α-cristobalite SiO2(101) with 4.9 single silanols per nm², reaction Ta-O-H* + ZnEt2 → Ta-O-ZnEt* + C2H6 (next cycle's ligand exchange; following O-H* + TaCl5 → O-TaCl4* + HCl and then O-TaCl4* + H2O → O-TaCl3(OH)* + HCl and then O-TaCl3(OH)* + H2O → O-TaCl2(OH)2* + HCl and then O-TaCl2(OH)2* + H2O → O-TaCl(OH)3* + HCl and then O-TaCl(OH)3* + H2O → O-Ta(OH)4* + HCl; the grafted Ta is bonded to one O and one OH of the surface), 1.63 nm² cell | rev-vdW-DF2//r²SCAN+rVV10 (remark: r2SCAN+rVV10 missed its lab check on barriers) | activation energy from the adsorbed state 0.26 eV | E_TS relative to the separated reactants -0.35 eV | barrier for the reverse step from an intermediate 1.27 eV | effective barrier with desorption included (largest climb from any state to a later one along the reaction path) 0.26 eV